Computed values

Ag2Pd9Nb [No. 123], gold substitutional on palladium (site 1 of 4), 1 out of 18 by SCAN+rVV10 (remark: doubtful: it includes the strain energy of another functional's geometry) -> energy of substitution 0.22 eV
Sn2Lu(001) surface [No. 63], 8.5 Å slab by PET-MAD-S 1.6 (machine-learned potential) -> specific surface energy 0.98 J/m2
Ag3Au12Cr [No. 123], neutral vacant silver site (site 1 of 2), 32-atom supercell by PBEsol+DMFT -> highest long-lived on-site d-electron moment in the paramagnetic (PM) phase 4.466 μ_B, maximum short-time (τ = 0) d-shell moment 4.530 μ_B
wurtzite MgTe [P63mc], W substituting for Mg, 1 in 36 by DFT (r2SCAN) -> net spin magnetic moment per cell 4 μ_B, maximum local spin moment 2.719 μ_B
IrRhZnSn [F-43m], (110) surface, 4.4 Å film by r2SCAN+SOC -> E_vac − EF 4.77 eV
ordered Ba0.5Ca0.5Ga3Si0.5Ge0.5 [No. 38] by AM05 -> mean density of states in a window of roughly ±0.4 eV centred on EF 0.276 states/eV per atom
RuMgAs [No. 189] by rMS-RPBEl -> mean density of states in a window of roughly ±0.2 eV centred on EF 0.370 states/eV per atom
HfTi2N2 [Immm], (100) surface, 9.3 Å film by r2SCAN+D3(BJ)-ATM+SOC -> E_vac − EF 3.26 eV
RuTaBa2O6 [No. 225], antimony substitutional on tantalum, 1 out of 4 by DFT (PBEsol) -> energy of substitution 6.56 eV
AlCu2Ti [No. 225] by DFT (PBEsol) -> mean density of states in a window of roughly ±0.4 eV centred on EF 0.470 states/eV per atom
Si4PN3 [No. 12] by vdW-DF2 (remark: doubtful: the gap is so narrow that the bands may be inverted) -> hole conductivity effective mass (directional harmonic mean) 0.419 m_e
Ag2La2O5(100) surface [No. 12], 12.3 Å slab by DFT (PBEsol) -> mean density of states in a window of roughly ±0.2 eV centred on EF 0.280 states/eV per atom